First-principles data

Y3AlO6 in R3, No. 146 | DFT (PBEsol) | average electron effective mass: 0.54 m₀
ordered Sn0.0625Ge0.0625Si0.875 in P-4m2, No. 115 | TPSS | average electron effective mass: 0.27 m₀
SnGeSi4N8 in Pm, -1.2% uniaxial strain along [100] | DFT (PBE) | average electron effective mass: 0.42 m₀
ordered In0.25Ga0.75Se in P3m1, No. 156 | PBE+D3(BJ) | average electron effective mass: 0.09 m₀
ordered Ga0.5Al0.5BN2 in Amm2, No. 38, +2% [100] uniaxial strain, lateral dimensions fixed | r2SCAN meta-GGA (remark: doubtful) | average electron effective mass: 0.58 m₀
wurtzite GaP, under uniaxial strain of +0.5% in the [1-100] direction | DFT (PBEsol) | average electron effective mass: 0.18 m₀; vs measured: unstrained GaP (zincblende, F-43m): electron mass 0.35 m_e
La2ScAlO6 in I4/m, +0.5% biaxial strain in the (100) plane | DFT (PBEsol) | average electron effective mass: 0.68 m₀
CdSc2Te4 in I-4, No. 82, -4.5% [001] uniaxial strain, lateral dimensions fixed | r2SCAN meta-GGA | average electron effective mass: 0.89 m₀
ordered HfS0.5Se1.5 in Cm, No. 8 | DFT-LDA (remark: doubtful) | average electron effective mass: 0.43 m₀
YAlN2 in P3m1, No. 156, ε_biax = -2.4% in the (0001) plane, all other strains zero | DFT (PBE) | average electron effective mass: 0.36 m₀
ScIn2AlO6 in R3, No. 146 | DFT (PBEsol) | average electron effective mass: 0.30 m₀
HfSi4C5 in P3m1, No. 156 | DFT (PBE) | average electron effective mass: 0.95 m₀
GaAlBN3 in P3m1 | r2SCAN meta-GGA | average electron effective mass: 0.40 m₀
YGa2Al3N6 in P3m1, No. 156 | r2SCAN meta-GGA | average electron effective mass: 0.29 m₀
Pb2Cd3S4Se in Imm2, No. 44, (001) plane strained biaxially by +1.5% | DFT (PBEsol) (remark: doubtful) | average electron effective mass: 0.32 m₀
ordered W0.5Mo0.5SSe in Pm, No. 6, (001) plane strained biaxially by -1.5% | r2SCAN+D3(BJ) (remark: doubtful) | average electron effective mass: 0.53 m₀
Pb3ZrHf2O9 in Cm, No. 8 | DFT (PBEsol) (remark: doubtful) | average electron effective mass: 0.35 m₀
Sr2BiTaO6 in Pmm2, No. 25, 6 GPa | DFT-LDA (remark: doubtful) | average electron effective mass: 1.23 m₀
ordered Cs0.5Li0.5Cl0.5Br0.5 in R3m, No. 160, 1.5 GPa | DFT (PBE) | average electron effective mass: 0.43 m₀
Ge2N2O in Cmc21, No. 36, (010) plane strained biaxially by -1% | AM05 | average electron effective mass: 0.33 m₀
Al5InAsSb5 in Cm, No. 8, same cell size and shape as InGa5AsSb5 | DFT (PBE) | average electron effective mass: 0.06 m₀
InVC2 in R3m, No. 160 | DFT (PBEsol) | average electron effective mass: 0.72 m₀
Al6WO12 in R-3, No. 148 | DFT (PBEsol) (remark: doubtful) | average electron effective mass: 6.11 m₀
ordered Sn0.25Ge0.75O2 in Pmmm, No. 47, (001) plane strained biaxially by -1.5% | DFT (PBE) | average electron effective mass: 0.21 m₀